Formula & Space group & System & Method & Remark & Nearest Cl–B separation [Å] & Cl–vacancy distance (vacancy on the nearest ideal B site) [Å] & Chlorine hopping distance [Å] \\
\hline
tantalum diboride & P6/mmm & chlorine hopping between interstitial positions, highest-energy transition state of 3D migration, Cl neighboring 2 B, host B off-site & r2SCAN meta-GGA & the real crystal is probably full of vacancies, unlike this ideal one & 1.68 & 1.00 & 0.89 \\